First-principles data

Fe7Al12 in P-1, No. 2 by r2SCAN meta-GGA → ΔE_f -0.23 eV per atom
(113) Ta2ZnGa5 surface in P-4m2, No. 115 by r2SCAN meta-GGA → surface formation energy 1.68 J/m²